DFT results

Q: What does r2SCAN+rVV10//rev-vdW-DF2 give for cyclo-CCCCHCH_ads at the Si/Ti-terminated Ti5Si3(0001) surface (remark: the same calculation in rev-vdW-DF2 missed its lab check; run without spin, with rev-vdW-DF2's change with spin added; the program warned about an electronic state)?
A: The reaction energy of formation from gaseous CH4 and gaseous H2 is 5.00 eV.

Task: estimate the r2SCAN+rVV10//rev-vdW-DF2 result for CHNH2 adsorbate on Al/Cu-terminated η2-CuAl(001) slab (axes b < c < a) (remark: the same calculation in rev-vdW-DF2 missed its lab check).
Answer: formation energy referenced to gas-phase CH4, NH3 and H2 1.12 eV